Compound, System, Functional, Remark, "Core-level Co 2p3/2 binding energy (from the Fermi level, calibrated to one measured line) [eV]"
bare Co(0001), "surface Co atom (bonded to 9 Co, and to C of the adsorbate; 0.2 Å above the adsorbate-free surface's top heavy atom; one of 3 alike) beside intact adsorbed tricarbonyl(1,3-cyclohexadiene)ruthenium, coverage 1.19 per nm²", PBEsol ΔSCF on r²SCAN+rVV10 geometries, "its lab check passed, but had no case like this; its calibration, in a metal, may not carry over; about the mean of a spin-split line", 778.26